DFT results

| compound | symmetry | theory | result |
|---|---|---|---|
| Fr2NaTlF6 | Fm-3m | DFT-HSE06 | calculated smallest direct band-gap energy E$_g$,dir 5.51 eV; calculated E$_g$ (with SOC) 5.01 eV; calculated lowest direct bandgap including spin-orbit interaction 5.01 eV |
| TaVO$_4$ | P2/c | DFT-HSE06 | calculated smallest direct band-gap energy E$_g$,dir 3.06 eV; calculated E$_g$ (with SOC) 3.02 eV |
| MgScCrS$_4$ | Imma | DFT-r2SCAN | calculated smallest direct band-gap energy E$_g$,dir 1.99 eV |
| phosphoryl bromide (POBr$_3$) | Pnma | DFT-HSE06 | calculated smallest direct band-gap energy E$_g$,dir 4.44 eV; calculated E$_g$ (with SOC) 4.35 eV |
| FrGdMo2O8 | P-3m1 | r2SCAN+U | calculated smallest direct band-gap energy E$_g$,dir 4.54 eV; calculated E$_g$ (with SOC) 4.42 eV |
| Gd$_2$TiO$_5$ | P2$_1$/c | DFT-HSE06 | calculated smallest direct band-gap energy E$_g$,dir 5.67 eV |
| FeAsP | P2/m | DFT-HSE06 | calculated smallest direct band-gap energy E$_g$,dir 1.73 eV; calculated E$_g$ (with SOC) 1.18 eV |
| C4H14Cl4N2Sn | P21/c | DFT-HSE06 | calculated smallest direct band-gap energy E$_g$,dir 5.09 eV; calculated E$_g$ (with SOC) 5.05 eV; calculated lowest direct bandgap including spin-orbit interaction 5.09 eV |
| MgAu$_2$O$_4$ | I4$_1$/a | DFT-HSE06 | calculated smallest direct band-gap energy E$_g$,dir 2.95 eV; calculated E$_g$ (with SOC) 2.79 eV; calculated lowest direct bandgap including spin-orbit interaction 2.79 eV |
| NH$_4$Fe(HPO$_3$)$_2$ | P6$_3$mc | DFT-HSE06 | calculated smallest direct band-gap energy E$_g$,dir 3.75 eV |
| Am(BF4)2 | C2/m | DFT-r2SCAN | calculated smallest direct band-gap energy E$_g$,dir 1.69 eV; calculated E$_g$ (with SOC) 0.89 eV |
| double perovskite NaLa$_2$TaO$_6$ | - | DFT-HSE06 | calculated smallest direct band-gap energy E$_g$,dir 5.86 eV; calculated E$_g$ (with SOC) 5.69 eV; calculated lowest direct bandgap including spin-orbit interaction 5.83 eV |
| C10H12N2O6SZn | C2/c | DFT-HSE06 | calculated smallest direct band-gap energy E$_g$,dir 3.95 eV; calculated E$_g$ (with SOC) 3.94 eV |
| Na$_4$BaBr$_6$ | Cmcm | DFT-HSE06 | calculated smallest direct band-gap energy E$_g$,dir 5.51 eV; calculated E$_g$ (with SOC) 5.30 eV; calculated lowest direct bandgap including spin-orbit interaction 5.34 eV |
| C$_{15}$H$_{20}$BrNO$_3$ | P2$_1$ | r2SCAN+rVV10 | calculated smallest direct band-gap energy E$_g$,dir 3.63 eV |
| Na2Cu2US4 | C2/m | DFT-HSE06 | calculated smallest direct band-gap energy E$_g$,dir 2.05 eV |